First-principles data

Formula  Space group  Functional  Result
MgRuF6 (magnesium ruthenium fluoride)  P-31c  r2SCAN  quadrupole coupling size (Ru) 279 MHz; highest NQR line (Ru) 83.8 MHz; field gradient Vzz (F) 14.9 ×10²¹ V/m²; field gradient's asymmetry (F) 0.22
Mg14VZn  Amm2  r2SCAN  quadrupole coupling size (Zn) 9.21 MHz; highest NQR line (Zn) 2.73 MHz